transition-state theory on rev-vdW-DF2//r²SCAN+rVV10 (no better than guessing on published processes) predicts that the initial uptake of tricarbonyl(2,3-dimethylbutadiene)ruthenium after the inhibitor (dimethylamino)trimethylsilane (100 Pa; a layer with a one-molecule gap in each cell wherever it stays) on bare Ru(0001) versus amorphous SiO2 with 4.1 OH per nm² (precursor at 10 Pa) (remark: this method missed its lab check on sticking probabilities; first steps on ideal surfaces, not a film's selectivity; one patch of a glass that a learned potential made; the slab has a lower form; this approach missed its lab check on selectivity; uptake on Ru(0001) may be too high; uptake on SiO2 is rough) has a decadic logarithm of the uptake rate ratio r(Ru(0001))/r(SiO2) at 150 °C of 28.1.